First-principles data

According to r2SCAN+rVV10, I4/m Ti5Se4(100) on F-43m BeS(110) (remark: this method failed a lab check: work of separation) has a separation work of 0.709 J/m^2.